Crystal & Space group & Case & Functional & Remark & Result \\
\hline
Sn(100) deposited on Si$_{3}$N$_{4}$(10−10) (α-silicon nitride type) & - & - & r2SCAN+rVV10 with HSE06 band edges & - & electron barrier 3.95 eV \\
tetragonal Ag$_{2}$Au$_{2}$Sn & P4/mbm, No. 127 & Au-197 Mossbauer data & DFT-r2SCAN & - & quadrupole splitting (Au) -0.91 mm/s; field gradient Vzz (Au) -7.75 ×10²¹ V/m²; field gradient's asymmetry (Au) 0.82 \\
orthorhombic Ba$_{2}$Nb$_{2}$O$_{7}$ & Cmc2$_{1}$, No. 36 & lanthanum substituting for barium (La$_{\mathrm{Ba}}$), at (0, 0.2, 0.43) on Wyckoff site 4a, growth optimized to form this defect & r2SCAN with HSE06 band edges & further charges may be stable & formation energy with Fermi level at valence band top (charge +1) -3.65 eV \\
ScNbO4 & Pnc2 & Sc on Nb's site, in the growth that favours it most & r2SCAN with HSE06 band edges & - & formation energy with Fermi level at valence band top (charge -1) 4.55 eV; formation energy with Fermi level at valence band top (charge -2) 5.89 eV \\
Pmmn CuTe(001) deposited on I-42d SiO$_{2}$(110) & - & - & r2SCAN+rVV10 & - & shortest distance across 3.24 Å; interface dipole 0.08 eV \\
Pnma LaAsTe(100)/F-43m SiGe(110) interface & - & - & r2SCAN+rVV10 with HSE06 band edges & this method missed its lab check & valence offset (film less substrate) 0.05 eV \\
Nd2MgIrO6 & P21/c & 193Ir Mössbauer spectrum & DFT-r2SCAN & - & quadrupole splitting (Ir) -4.51 mm/s; field gradient Vzz (Ir) -29.1 ×10²¹ V/m²; field gradient's asymmetry (Ir) 0.18 \\
monoclinic Ti$_{2}$IrTe$_{6}$ & C2/m, No. 12 & - & r2SCAN+rVV10 & - & field gradient Vzz (Ir) 10.3 ×10²¹ V/m²; field gradient's asymmetry (Ir) 0.17 \\
orthorhombic Ba$_{2}$OSe & Pmn2$_{1}$, No. 31 & fluorine substituting for oxygen (F$_{\mathrm{O}}$), at the chemical potential limit most favorable to the defect & r2SCAN+rVV10 with HSE06 band edges & further charges may be stable & formation energy with Fermi level at valence band top (charge +1) -2.31 eV; formation energy with Fermi level at valence band top (charge 0) 0.57 eV \\
monoclinic Si$_{2}$Se$_{3}$S & Cm, No. 8 & - & r2SCAN+rVV10 and r2SCAN & - & hole polaron mass 1.9 m_e \\
orthorhombic MgTaIr$_{2}$ & Pmmm, No. 47 & Ir-193 Mossbauer data & DFT-r2SCAN & - & quadrupole splitting (Ir) 2.66 mm/s; field gradient Vzz (Ir) 16.3 ×10²¹ V/m²; field gradient's asymmetry (Ir) 0.59 \\
normal spinel Mg$_{2}$TiO$_{4}$ & - & aluminum substituting for titanium (Al$_{\mathrm{Ti}}$), at the chemical potential limit most favorable to the defect & r2SCAN with HSE06 band edges & further charges may be stable & formation energy with Fermi level in mid gap 0.47 eV \\
orthorhombic NiPd$_{14}$Cu & Amm2, No. 38 & - & r2SCAN with spin–orbit coupling & - & magnetic anisotropy constant 0.21 MJ/m³; magnetic anisotropy energy 0.31 meV per magnetic atom; magnetic anisotropy field 1.8 T; magnetic hardness parameter 1.75; bound on the energy product 17 kJ/m³ \\
orthorhombic Sn$_{4}$OF$_{6}$ & P2$_{1}$2$_{1}$2$_{1}$, No. 19 & - & DFT-r2SCAN & - & electron Frohlich coupling 5.77; hole Frohlich coupling 7.86 \\
orthorhombic NaAuUSe$_{3}$ & Cmcm, No. 63 & Au-197 Mossbauer data & r2SCAN+rVV10 & - & quadrupole splitting (Au) -0.99 mm/s; field gradient Vzz (Au) -9.13 ×10²¹ V/m²; field gradient's asymmetry (Au) 0.36 \\
Pm-3m CsPbCl$_{3}$(110)/Pnma Na$_{2}$S$_{5}$(110) interface & - & - & r2SCAN+rVV10 with HSE06 band edges & this method missed its lab check & conduction offset (film less substrate) -1.08 eV \\